First-principles data

CoCrV₄O₁₂ (space group P1); r2SCAN+U; shear modulus 33.5 GPa; Young's modulus 87.2 GPa; ν 0.30; crystal density 3.56 g/cm3; inverse volume compressibility 72.0 GPa; A^U 0.46
Sc₅Ru₄Ir (space group P4/mmm); r2SCAN meta-GGA; shear modulus 64.8 GPa; Young's modulus 171 GPa; ν 0.32; crystal density 8.36 g/cm3; inverse volume compressibility 157 GPa; A^U 0.34
BaV2F6 (space group P-31m); r2SCAN+U; shear modulus 16.8 GPa; Young's modulus 46.3 GPa; ν 0.38; crystal density 4.01 g/cm3; inverse volume compressibility 64.4 GPa; A^U 1.9
Hf₂Al₆Si (space group C2/m); r2SCAN meta-GGA; shear modulus 63.7 GPa; Young's modulus 159 GPa; ν 0.25; crystal density 5.98 g/cm3; inverse volume compressibility 106 GPa; A^U 0.89
PuHI₂ (space group R3m); r2SCAN+rVV10; shear modulus 16.2 GPa; Young's modulus 40.0 GPa; ν 0.24; crystal density 7.46 g/cm3; inverse volume compressibility 22.6 GPa; A^U 3.0
Sc₄Rh₁₂P (space group Im3̄m); r2SCAN meta-GGA; shear modulus 71.4 GPa; Young's modulus 192 GPa; ν 0.34; crystal density 9.44 g/cm3; inverse volume compressibility 204 GPa; A^U 0.08
MgZnSe₂ (space group R3m); r2SCAN+rVV10; shear modulus 21.7 GPa; Young's modulus 57.8 GPa; ν 0.33; crystal density 4.25 g/cm3; inverse volume compressibility 58.0 GPa; A^U 1.0
LaZn₂ (space group Imma); r2SCAN meta-GGA; shear modulus 19.0 GPa; Young's modulus 50.6 GPa; ν 0.33; crystal density 6.75 g/cm3; inverse volume compressibility 46.8 GPa; A^U 1.9
Sc₃Pd₂Ag₃ (space group P6̄2m); r2SCAN meta-GGA; shear modulus 35.2 GPa; Young's modulus 94.2 GPa; ν 0.34; crystal density 7.43 g/cm3; inverse volume compressibility 95.0 GPa; A^U 0.16
SbCl₂F₅ (space group P1̄); r2SCAN+rVV10; shear modulus 8.7 GPa; Young's modulus 22.4 GPa; ν 0.28; crystal density 3.07 g/cm3; inverse volume compressibility 11.1 GPa; A^U 15
Zr₄FeCoP₂ (space group Pm); r2SCAN meta-GGA; shear modulus 85.0 GPa; Young's modulus 214 GPa; ν 0.26; crystal density 6.66 g/cm3; inverse volume compressibility 150 GPa; A^U 0.24
Nb₂Zn₃Al (space group R3̄m); r2SCAN meta-GGA; shear modulus 108 GPa; Young's modulus 263 GPa; ν 0.22; crystal density 7.57 g/cm3; inverse volume compressibility 156 GPa; A^U 0.02
Mg₁₃Ir (space group C2/m); r2SCAN meta-GGA; shear modulus 31.1 GPa; Young's modulus 76.9 GPa; ν 0.24; crystal density 2.87 g/cm3; inverse volume compressibility 48.5 GPa; A^U 0.37
HfZrBiAs (space group P-6m2); r2SCAN meta-GGA; shear modulus 60.0 GPa; Young's modulus 152 GPa; ν 0.27; crystal density 10.1 g/cm3; inverse volume compressibility 109 GPa; A^U 0.95
Hf₆AuIn (space group Pm3̄); r2SCAN meta-GGA; shear modulus 68.2 GPa; Young's modulus 172 GPa; ν 0.26; crystal density 13.8 g/cm3; inverse volume compressibility 121 GPa; A^U 0.41
Mn₄Co₃ (space group R3̄); r2SCAN meta-GGA; shear modulus 104 GPa; Young's modulus 259 GPa; ν 0.25; crystal density 7.91 g/cm3; inverse volume compressibility 170 GPa; A^U 0.32